DFT results

vdW-DF-cx predicts that trigonal SnTiS$_4$ (No. 164) has a theoretical direct band gap of 0.499 eV.
HSE06@PBE gives stibnite (Sb2S3) (Pnma) (on the lattice of Sb2Se3) a theoretical direct band gap of 1.906 eV. Experimentally, unstrained Sb2S3 (Pnma) has a smallest direct gap of 1.72 eV (single crystal, direct, optical absorption).